Calculated properties

r2SCAN meta-GGA run on MgZn2O3 (space group Imm2) finished: energy relative to the P-3m1 structure = -21.46 meV/atom
HSE06 hybrid DFT run on Hf2N (dihafnium nitride) (space group Pnnm, #58) (remark: doubtful: it includes the strain energy of another functional's geometry) finished: energy relative to the P-3m1 structure = 10.52 meV/atom